Mn$_2$Rh$_3$Ge (space group #164), at 6 GPa
functional: rVV10
net magnetization: 1.49 μB per atom